{"formula": "β-Si3N4(0001) surface with 6.0 NH2 and 6.0 NH groups per nm²", "case": "O atom (in CH3O3S, which has no bond to the surface; bonded to S; accepting an H bond from N; one of 3 alike) of reacted MeSO3H (split into CH3O3S (with no bond to the surface) and H (on N)), surface coverage 0.67 nm⁻²", "xc": "r²SCAN on r²SCAN+rVV10 geometries", "remark": "other products may be lower", "atoms-in-molecules (AIM) charge on O in the ground state [e]": -1.37, "atoms-in-molecules (AIM) charge on O with the core vacancy present and its charge counted [e]": -0.77, "change in adsorbate Bader electron population from the ground state to the core-hole state (overestimates electron transfer)": 0.09, "initial-state O 1s CLS range over like atoms (max − min) [eV]": 0.21}
{"formula": "cubic In2O3", "case": "Si–F complex (Si_In–F_O), charge +2, on the In site with 6 O at 2.13 to 2.23 Å, atom: O with 1 Si at 1.69 Å and 2 In at 2.32 to 2.49 Å, 1.7 Å from the defect", "xc": "r²SCAN", "QTAIM atomic charge of O in the ground state [e]": -1.49, "change in O Bader charge relative to the perfect crystal [e]": -0.20}
{"formula": "metal-insulator-metal structure with W(110) electrodes and an amorphous Al2O3 dielectric", "case": "O atom (bonded to 1 Al at 1.83 Å and 2 W at 2.02 to 2.08 Å; 1.5 Å into the amorphous Al2O3 from the electrode's outer plane) in a stack", "xc": "r²SCAN", "remark": "one small model of the interface; the stack has a lower, rebuilt form", "oxygen net charge from Bader partitioning of the ground-state density [e]": -1.41, "increase in electron population on the core-hole atom from states within about 1 eV of the Fermi energy": -0.03}
{"formula": "(101) surface of α-cristobalite SiO2 with a single-silanol density of 4.9 nm⁻²", "case": "O atom (in C2H6GaO3; bonded to 2 O) of the adsorbed product of the step O-GaMe2* + O3 → O-GaMe(CH2-OOOH)* (earlier: GaMe3 binds at O-H and loses Me as CH4), surface coverage 0.61 nm⁻²", "xc": "r²SCAN on r²SCAN+rVV10 geometries", "remark": "the product may have lower forms", "atoms-in-molecules (AIM) charge on O in the ground state [e]": -0.07}
{"formula": "B4 ZnO", "case": "Si–Mg complex (Si_Zn–Mg_Zn), charge +2, atom: O with 1 Si at 1.67 Å, 1 Mg at 2.06 Å and 2 Zn at 2.15 Å, 1.7 Å from the defect", "xc": "r²SCAN", "QTAIM atomic charge of O in the ground state [e]": -1.54, "change in O Bader charge relative to the perfect crystal [e]": -0.27}
{"formula": "Si(100)-(2×1), with one OH and one H on each dimer, and every OH on the same side of the row", "case": "surface O atom (bonded to Si, and to Hf of the adsorbate; level with the adsorbate-free surface's top heavy atom; one of 2 alike) beside the adsorbed product of the step O-H* + O-HfCl3* → (O)2HfCl2* + HCl (earlier: HfCl4 binds at O-H and loses Cl as HCl), coverage 0.85 per nm²", "xc": "r²SCAN on r²SCAN+rVV10 geometries", "remark": "the product may have lower forms", "atoms-in-molecules (AIM) charge on O in the ground state [e]": -1.42, "atoms-in-molecules (AIM) charge on O with the core vacancy present and its charge counted [e]": -0.84}
{"formula": "(0001)-oriented α-Al2O3 with its surface hydroxylated to 15.3 bridging OH per nm²", "case": "surface O atom (bonded to Al, and to Mo of the adsorbate; 0.6 Å above the adsorbate-free surface's top heavy atom) beside the adsorbed product of the step O-H* + MoF6 → O-MoF5* + HF, surface coverage 0.73 nm⁻²", "xc": "r²SCAN on r²SCAN+rVV10 geometries", "remark": "the product may have lower forms; less sure, as electrons probably drifted into a level that the hole pulls down", "atoms-in-molecules (AIM) charge on O with the core vacancy present and its charge counted [e]": -0.69}
{"formula": "C-type Y2O3", "case": "vacancy–F complex (V_Y–F_O), charge -2, on the Y site with 6 O at 2.28 Å, atom: O with 3 Y at 2.13 to 2.24 Å, 2.6 Å from the defect", "xc": "r²SCAN", "QTAIM atomic charge of O in the ground state [e]": -1.42, "change in O Bader charge relative to the perfect crystal [e]": 0.05}
{"formula": "β-Ga2O3", "sg": "C2/m", "case": "interstitial O, charge 0, on the O site with 3 Ga at 1.84 to 1.94 Å, atom: O with 1 O at 1.45 Å and 1 Ga at 1.91 Å, part of the defect", "xc": "r²SCAN", "QTAIM atomic charge of O in the ground state [e]": -0.68}
{"formula": "4H-SiC", "sg": "P6_3mc", "case": "O–O complex (O_i–O_C), 4H polytype, charge 0, on the C site with 4 Si at 1.89 Å, atom: O with 2 Si at 1.62 Å, part of the defect, the lower in binding energy of 2 such", "xc": "r²SCAN", "QTAIM atomic charge of O in the ground state [e]": -1.65}
{"formula": "pristine hexagonal La2O3(0001)", "case": "surface O atom (bonded to 4 La; 1.0 Å below the adsorbate-free surface's top heavy atom) beside the adsorbed product of the step SiMe3(NMe2) → SiMe3* + NMe2*, surface coverage 0.83 nm⁻²", "xc": "r²SCAN on r²SCAN+rVV10 geometries", "remark": "the product may have lower forms; a little less sure, as it converged slowly", "atoms-in-molecules (AIM) charge on O with the core vacancy present and its charge counted [e]": -0.84}
{"formula": "indium gallium zinc oxide InGaZnO4", "sg": "P2/m", "case": "Si–Si complex (Si_Ga–Si_Ga), Ga and Zn ordered in rows, charge +2, atom: O with 1 Si at 1.66 Å, 1 Ga at 2.01 Å and 1 Zn at 2.12 Å, 1.7 Å from the defect", "xc": "r²SCAN", "QTAIM atomic charge of O in the ground state [e]": -1.49, "change in O Bader charge relative to the perfect crystal [e]": -0.19}